Computed values

HSE06 predicts that Ra₃Fe₂CmO₉ (P-3m1, no. 164) has a calculated energy band gap of 1.0 eV.
r2SCAN+U+rVV10 predicts that Ni2IBr3 (P-3m1) has a calculated energy band gap of 1.9 eV.
HSE06 gives LiGdOS (P4/nmm, no. 129) a calculated energy band gap of 4.0 eV.
HSE06 gives rubidium thallium selenide (RbTlSe₄) (Cm, no. 8) a calculated energy band gap of 0.1 eV.
HSE06 predicts that Al₂CO (I-42d, no. 122) has a calculated energy band gap of 2.8 eV.
HSE06 gives Cd2TeSe (P-4m2) a calculated energy band gap of 1.4 eV.
HSE06 gives Ag₅AsS₅ (C2/m, no. 12) a calculated energy band gap of 0.0 eV.
HSE06 predicts that potassium vanadium chloride (K₅V₃Cl₁₂) (P-62m, no. 189) has a calculated energy band gap of 0.0 eV.
HSE06 predicts that PtSbP (P213) has a calculated energy band gap of 0.7 eV.
HSE06 predicts that copper cobalt fluoride (Cu₆CoF₁₂) (P-1, no. 2) has a calculated energy band gap of 0.0 eV.
HSE06 predicts that MgBrCl (C2/m, no. 12) has a calculated energy band gap of 6.0 eV.
HSE06 gives Ba₂CuZnFe₂F₁₄ (C2/c, no. 15) a calculated energy band gap of 4.6 eV.